## cubic AlFe4Hf (F-43m, #216), spins up-up-down-down
PBEsol results
density of states within about 0.2 eV of the Fermi energy: 1.601 states/eV per atom
largest local magnetic moment (spin contribution): 0.844 μB

## hexagonal lead telluride (P6_3/mmc, #194), -1% uniaxial strain along [0001]
WC results
strain-induced change in total energy: 0.438 meV atom⁻¹
uniaxial normal stress (compression negative): -0.406 GPa

## tetragonal MgRhRuZr (P-42m, #111)
PET-MAD-S 1.6 (machine-learned potential) results
bulk modulus K: 143 GPa

## Pb2Zn4SSe5 (Cm)
r2SCAN results
E_f: -0.70 eV/atom

## InAl3BAs5 (R3m), +1.5% shear strain between [11-20] and [1-100]
r2SCAN results
remark: doubtful: the k-mesh, or the interpolation on it, may be too coarse
strain-induced change in total energy: 0.508 meV atom⁻¹
τ_shear: 0.532 GPa

## orthorhombic MgPbSe2 (Pmmn, #59)
DSH results
calculated band-gap energy: 1.62 eV

## monoclinic GeSn5Y4 (C2/m, #12)
r2SCAN results
density of states within about 0.2 eV of the Fermi energy: 0.450 states/eV per atom

## orthorhombic AsB3N2 (Fmm2, #42)
SOGGA results
density of states within about 0.2 eV of the Fermi energy: 0.134 states/eV per atom